Computed values

Calculations on a neutral W-site vacancy (site 1 of 3) in Mo3W5 (P4/mmm) (32-atom host supercell, Mo-rich regime) with r²SCAN+rVV10 yield a defect formation energy of 3.51 eV.
With r²SCAN, we obtain for a neutral Zr vacancy (site 1 of 2) in Zr4NbC5 (R-3m) (30-atom cell, from the pure elements) a defect formation energy of 8.31 eV.